Computed values

Calculations on monoclinic Pt5Se4(10-2)/hexagonal iron monostannide (10-10) with r2SCAN+rVV10 yield a work of separation of 1.51 J/m², a shortest distance across of 2.42 Å and a contact potential of 0.84 eV.

Calculations on cubic nickel monoaluminide (111)/perovskite gadolinium orthogallate (110) with r2SCAN+rVV10 (remark: this method failed a lab check: work of separation) yield a work of separation of 2.03 J/m².